a-SiN:H with 20 at.% H (Si44N62H26 model), one Kr atom, lowest-energy site in one cell, centered 2.19 Å from the nearest atom of the pristine glass, shortest contact Kr–H 2.49 Å / r2SCAN+rVV10 (remark: not checked against measurements; the glass is a bond-switching model) / incorporation energy E_inc (free-gas reference, negative means bound) 0.46 eV / ZPE correction to the solution energy 0.02 eV
TaC (Fm-3m), Ge substituting for C (Ge(C)) / optB86b-vdW on r2SCAN geometries (remark: not checked against measurements) / Ge impurity formation energy, referenced to bulk Ge and diamond 4.38 eV
Ti2N (P4_2/mnm), Si substituting for N (Si(N)), chemical potentials bounded by the elemental phases or spontaneous vacancy formation, competing compounds not considered / RPBE on r2SCAN geometries (remark: not checked against measurements) / defect formation energy of dissolved Si, Ti-rich chemical potentials, bulk Si reference 1.10 eV / defect formation energy of dissolved Si, N-rich chemical potentials, bulk Si reference 4.65 eV
SiO2 (amorphous), one Kr atom, lowest-energy site in one cell, centered 3.05 Å from the nearest atom of the pristine glass, shortest contact Kr–O 3.13 Å / r2SCAN+rVV10 (remark: not checked against measurements; a learned potential made the glass) / incorporation energy E_inc (free-gas reference, negative means bound) -0.19 eV / ZPE correction to the solution energy 0.01 eV
amorphous Zn2SiO4 with one added Li atom, +1 charge state, Fermi level at the middle of the gap, averaged over supercells using the most stable site in each / DFT (r2SCAN) (remark: not checked against measurements; a learned potential made the glass) / dissolution energy relative to bulk Li -2.84 eV / solution energy referenced to the isolated Li atom -4.42 eV
extra Mg atom in porous organosilicate glass (SiCOH) with two methyl groups to three Si, +1 charge state, Fermi level at the middle of the gap, averaged over supercells using the most stable site in each / HSE06 on r2SCAN geometries (remark: not checked against measurements; the glass is a bond-switching model) / solution energy referenced to the isolated Mg atom -0.80 eV
WSi2 (I4/mmm), Co interstitial (Co(i)) / DFT (r2SCAN) (remark: not checked against measurements; may not be converged with the cell's size; the lone guest isn't fully relaxed) / dissolution energy of Co, referenced to bulk Co 2.25 eV
Si22C22O33H66 model of organosilicate glass (SiCOH) with a methyl-to-silicon ratio of 1, one CO2 molecule, lowest-energy site in one cell, centered 2.42 Å from the nearest atom of the pristine glass, shortest contact O–H 2.48 Å / r2SCAN on r2SCAN+rVV10 geometries (remark: not checked against measurements; the glass is a bond-switching model) / incorporation energy E_inc (free-gas reference, negative means bound) -0.13 eV